CsIr2Si2 in I4/mmm / r2SCAN+rVV10 / formation energy: -0.47 eV per atom